First-principles data

La2Er2Mg2InAl (space group P-4m2) was studied in r2SCAN, quasi-harmonic to first order, where its r²SCAN orientation-averaged coefficient of linear thermal expansion at 300 K equals 12.6 ppm/K, its linear thermal expansivity α averaged from 300 K to 1000 K using the r2SCAN meta-GGA equals 13.2 ppm/K, its average Grüneisen parameter at 300 K (r2SCAN) equals 1.26 and its (∂P/∂T)_V at 300 K (r2SCAN) equals 1.86 MPa/K.
Within r2SCAN+rVV10, quasi-harmonic to first order, tetragonal CdIn<sub>2</sub>SnSb<sub>4</sub> (space group I-42m) is found to have a r²SCAN orientation-averaged coefficient of linear thermal expansion at 300 K of 5.3 ppm/K, a linear thermal expansivity α averaged from 300 K to 1000 K using the r2SCAN meta-GGA of 5.6 ppm/K, an average Grüneisen parameter at 300 K (r2SCAN) of 0.62 and a (∂P/∂T)_V at 300 K (r2SCAN) of 0.72 MPa/K.
orthorhombic Ba<sub>2</sub>OsO<sub>3</sub>N (space group Cmcm) was studied in r2SCAN, quasi-harmonic to first order, where its r²SCAN orientation-averaged coefficient of linear thermal expansion at 300 K equals 9.6 ppm/K, its linear thermal expansivity α averaged from 300 K to 1000 K using the r2SCAN meta-GGA equals 10.7 ppm/K, its average Grüneisen parameter at 300 K (r2SCAN) equals 1.57 and its (∂P/∂T)_V at 300 K (r2SCAN) equals 3.51 MPa/K.
trigonal La<sub>2</sub>MoO<sub>6</sub> (space group P-3) was studied in r2SCAN, quasi-harmonic to first order, where its r²SCAN orientation-averaged coefficient of linear thermal expansion at 300 K equals 13.8 ppm/K, its linear thermal expansivity α averaged from 300 K to 1000 K using the r2SCAN meta-GGA equals 14.9 ppm/K, its average Grüneisen parameter at 300 K (r2SCAN) equals 2.12 and its (∂P/∂T)_V at 300 K (r2SCAN) equals 5.50 MPa/K.
Sr8CoBi3N3 (space group P4/mmm) was studied in r2SCAN+rVV10, quasi-harmonic to first order, where its r²SCAN orientation-averaged coefficient of linear thermal expansion at 300 K equals 13.3 ppm/K, its linear thermal expansivity α averaged from 300 K to 1000 K using the r2SCAN meta-GGA equals 13.8 ppm/K, its average Grüneisen parameter at 300 K (r2SCAN) equals 1.29 and its (∂P/∂T)_V at 300 K (r2SCAN) equals 1.88 MPa/K.
4H-aluminum nitride (space group P6<sub>3</sub>mc) was studied in r2SCAN, quasi-harmonic to first order, where its r²SCAN orientation-averaged coefficient of linear thermal expansion at 300 K equals 3.1 ppm/K, its linear thermal expansivity α averaged from 300 K to 1000 K using the r2SCAN meta-GGA equals 5.0 ppm/K, its average Grüneisen parameter at 300 K (r2SCAN) equals 0.81 and its (∂P/∂T)_V at 300 K (r2SCAN) equals 1.91 MPa/K. Experimentally, AlN (wurtzite, P63mc) has a linear thermal expansion coefficient of 4.4 10⁻⁶/K (ceramic, 298 to 673 K).
Within r2SCAN, quasi-harmonic to first order, orthorhombic WCoB (space group Pnma) is found to have a r²SCAN orientation-averaged coefficient of linear thermal expansion at 300 K of 5.7 ppm/K, a linear thermal expansivity α averaged from 300 K to 1000 K using the r2SCAN meta-GGA of 6.7 ppm/K, an average Grüneisen parameter at 300 K (r2SCAN) of 1.82 and a (∂P/∂T)_V at 300 K (r2SCAN) of 6.01 MPa/K.
Within r2SCAN, quasi-harmonic to first order, monoclinic BeB<sub>2</sub>O<sub>4</sub> (space group Cc) is found to have a r²SCAN orientation-averaged coefficient of linear thermal expansion at 300 K of 3.0 ppm/K, a linear thermal expansivity α averaged from 300 K to 1000 K using the r2SCAN meta-GGA of 5.7 ppm/K, an average Grüneisen parameter at 300 K (r2SCAN) of 0.81 and a (∂P/∂T)_V at 300 K (r2SCAN) of 2.15 MPa/K.